{"compound": "ordered Sr0.5Ca0.5O", "space_group": "R-3m, #166", "system": "arsenic incorporated on the oxygen sublattice, 1 in every 14 substituted", "method": "r²SCAN", "net spin magnetic moment per cell [Bohr magnetons]": 0.999, "largest on-site spin moment [Bohr magnetons]": 0.355}
{"compound": "Cd4Te3Se", "space_group": "R3m", "system": "under -3% of biaxial strain in the (111) plane", "method": "DFT-LDA", "a [Å]": 8.675, "lattice parameter c [Å]": 11.25}
{"compound": "B2 ruthenium aluminide", "system": "neutral aluminum on the ruthenium site, simulation box of 32 atoms", "method": "GGA-PBE", "density of states N(E) averaged over approximately EF ± 0.4 eV [states/eV per atom]": 0.651}
{"compound": "B2 NiMn", "space_group": "Pm-3m, #221", "method": "GGA-PBE", "magnetization M [μB per atom]": 2.21}
{"compound": "potassium nickel arsenide (K2NiAs2)", "space_group": "Cmcm, #63", "method": "PET-OMat-S+D3(BJ) (machine-learned potential)", "ΔHf [eV/atom]": -0.38}
{"compound": "TiO2", "space_group": "Pnma", "system": "(001) surface, 18.1 Å film", "measured": "TiO2 (rutile, P42/mnm): mean surface energy = 2.2 J/m² (calorimetry)", "method": "rSCAN", "remark": "doubtful: it includes the strain energy of another functional's geometry", "γ_surf [J/m²]": 0.82}
{"compound": "gamma′-TaCo3", "system": "(111) slab, 10.4-Å-thick slab", "method": "GGA-PBE", "remark": "doubtful: it includes the strain energy of another functional's geometry", "γ_surf [J/m²]": 2.93}
{"compound": "ordered Ga0.5Al0.5As", "space_group": "F-43m, #216", "system": "tin incorporated on the aluminum sublattice, 12.5% Sn doping", "method": "GGA-PBEsol", "a [Å]": 11.42, "avg. dopant–NN distance (4 neighbors) [Å]": 2.628, "relative change in volume per atom [%]": 1.927}
{"compound": "Ga3NPAs", "space_group": "P3m1, #156", "system": "tellurium incorporated on the phosphorus sublattice, 1 in every 4 substituted", "method": "PET-MAD-S 1.6 (machine-learned potential)", "substitution energy E_sub [eV]": 0.99}
{"compound": "wurtzite cadmium(II) sulfide", "system": "(10-10) slab, 7.3-Å-thick slab", "measured": "CdS (P63mc): electron affinity = 4.5 eV (n-type)", "method": "revPBE", "CBM depth below vacuum [eV]": 4.21}
{"compound": "C2Si", "space_group": "P3m1, #156", "method": "GGA-PBEsol", "ΔHf [eV/atom]": 0.26}
{"compound": "lanthanum iridium silicide (LaIrSi3)", "space_group": "I4mm, #107", "system": "germanium incorporated on the silicon sublattice (5-fold site), 1 in every 15 substituted", "method": "vdW-DF-cx", "remark": "doubtful: it includes the strain energy of another functional's geometry", "substitution energy E_sub [eV]": 0.23}
{"compound": "fcc nickel", "system": "neutral interstitial nickel, vs. pure elements, 27 atoms/cell", "method": "GGA-PBE", "defect formation energy [eV]": 5.43}
{"compound": "rutile-type iridium dioxide", "system": "(001) slab, 7.9-Å-thick slab", "method": "GGA-PBE", "remark": "doubtful: it includes the strain energy of another functional's geometry", "γ_surf [J/m²]": 2.48}
{"compound": "GeSi2N4", "space_group": "Cc", "system": "neutral H interstitial, 28-atom cell", "method": "GGA-PBEsol", "calculated widest gap in the density of states around EF [eV]": 3.080, "calculated HOMO-LUMO energy gap ΔEHL [eV]": 0.000}
{"compound": "magnesium cadmium zinc oxide (MgCdZnO3)", "space_group": "P3m1, #156", "system": "neutral zinc vacancy, vs. pure elements, 24 atoms/cell", "method": "MACE-MPA-0+D3(BJ) (machine-learned potential)", "defect formation energy [eV]": 4.40}